amorphous ZnSnO3, reaction Zn-O + HF → Zn-F + H-O of one molecule with one Zn-O bond, at one 2.07 Å bond picked for a low transition state, with the attacked Zn bonded to 4 O, and the leaving O to 3 Zn and 1 Sn at angles of 97°, 111° and 125° to the bond by r2SCAN+rVV10 (remark: this method missed its lab check on reaction energies; a learned potential made the glass; other bonds change too; the search is unsure in glasses with a metal; the molecule falls apart with no barrier; includes a lasting rearrangement of the glass) => change in Gibbs free energy on reaction at 1 bar per gaseous species and 25 °C -0.20 eV, change in Gibbs free energy on reaction at 1 bar per gaseous species and 400 °C 0.36 eV, change in Gibbs free energy on reaction at 1 bar per gaseous species and 900 °C 1.10 eV